Calculated properties

intermetallic Mn3Pd2Au6 in C2/m, no. 12 was studied in r2SCAN with spin–orbit coupling, where its magnetic anisotropy constant equals 0.081 MJ/m³. ScTaSi2O8 in I-4m2, no. 119 was studied in r2SCAN meta-GGA, where its electron polaron mass equals 6.5 m_e and its hole polaron mass equals 7.8 m_e.